B3 Ta1 in #12; DFT (r2SCAN); density ρ: 9.012 g cm⁻³; mean nearest-neighbour distance: 1.884 Å; a: 8.391 Å; cell parameter along the b axis: 3.032 Å; c lattice constant: 6.203 Å; β (conventional cell): 94.76 °